Calculated properties

With PBEsol, we obtain for S_Br (next to 1 Ca and 2 Pb) in a sheet of Ca₂PbBr₆ (1 in 18) a substitution energy of 2.45 eV.
Calculations on Zn_Si (site 4 of 4) in NbW₃Si₈ (space group P4/mmm) (1 in 32) with PET-OMAD-S (machine-learned potential) yield a substitution energy of 1.21 eV.
Calculations on Se substituting for S (site 4 of 4) in Sc5S7 (space group C2/m) (1 in 21) with r2SCAN yield a substitution energy of 0.57 eV.
Calculations on W substituting for Mo in Rb3NaMo2O8 (space group P-3m1) (1 in 6) with HSE06 (remark: doubtful: it includes the strain energy of another functional's geometry) yield a substitution energy of -0.60 eV.
Calculations on Ge substituting for Si in a sheet of ScSiSe3 (1 in 8) with HSE06 yield a substitution energy of 0.52 eV.
With HSE06, we obtain for Ti_V (10-fold site) in VNi (space group Pnma) (1 in 16) a substitution energy of -0.72 eV.
Calculations on Se substituting for Te in Hf5Te4 (space group I4/m) (1 in 12) with PBEsol yield a substitution energy of -0.61 eV.
Calculations on Ni_Cu in LaScCu₄ (space group Cmmm) (1 in 16) with r2SCAN yield a substitution energy of -0.18 eV.
Calculations on Sn_Sb in Ba₂ScSbO₆ (space group Fm3̄m) (1 in 4) with PBEsol yield a substitution energy of 1.49 eV.
With r2SCAN, we obtain for Cu substituting for Zn in RbZnInAs2 (space group C2/m) (1 in 6) (remark: doubtful) a substitution energy of 0.84 eV.
Calculations on Al_Si (4-fold site) in Ba₂MgAu₄Si₃ (space group P4̄m2) (1 in 12) with PBEsol yield a substitution energy of -0.19 eV.
With PET-MAD-S 1.6 (machine-learned potential), we obtain for Cd_Tl in Li₃Tl (space group Fm3̄m) (1 in 8) a substitution energy of 0.26 eV.
Calculations on Nb_Mo in MoAgCl₆ (space group R3̄) (1 in 4) with LDA (remark: doubtful: it includes the strain energy of another functional's geometry) yield a substitution energy of -2.37 eV.
Calculations on As substituting for O in Ba3NiN2O (space group P4/mmm) (1 in 4) with r2SCAN (remark: doubtful) yield a substitution energy of 4.51 eV.
With LDA, we obtain for Os_Ir in MoIrO₆ (space group P4/mnc) (1 in 4) (remark: doubtful: it includes the strain energy of another functional's geometry) a substitution energy of -2.53 eV.
Calculations on Ge_Nb in A15 Nb₃Sn (1 in 24) with r2SCAN yield a substitution energy of 0.18 eV.
Calculations on S_Se in ordered InTe₀.₅Se₀.₅ (space group R3̄m) (1 in 7) with mBEEF (remark: doubtful: it includes the strain energy of another functional's geometry) yield a substitution energy of 0.07 eV.
With PBEsol, we obtain for Sn_Al (site 4 of 5) in InAl₅As₄Sb₂ (space group P3m1) (1 in 20) a substitution energy of 1.07 eV.
With rVV10, we obtain for Sn_Ga (site 2 of 8) in ordered GaSe₀.₆₂₅S₀.₃₇₅ (space group P3m1) (1 in 24) a substitution energy of 1.34 eV.
With MACE-MPA-0+D3(BJ) (machine-learned potential), we obtain for W substituting for Nb (site 2 of 2) in NbS3-I (space group P-1) (1 in 8) (remark: doubtful) a substitution energy of 1.96 eV.
With SevenNet-l3i5 (machine-learned potential), we obtain for Cl substituting for O (site 2 of 4) in IrBi3O7 (space group Cmcm) (1 in 28) a substitution energy of 1.72 eV.
With rVV10, we obtain for I_Se (site 5 of 8) in ordered Ga₀.₇₅Al₀.₂₅Se (space group P3m1) (1 in 24) (remark: doubtful) a substitution energy of 1.10 eV.
Calculations on N_S (site 2 of 3) in Ta₃MoS₆Se₂ (space group Imm2) (1 in 12) with rVV10 yield a substitution energy of 1.25 eV.
Calculations on In substituting for Hg in Cu2HgSiSe2Te2 (space group Fmm2) (1 in 4) with MACE-MPA-0 (machine-learned potential) yield a substitution energy of -0.16 eV.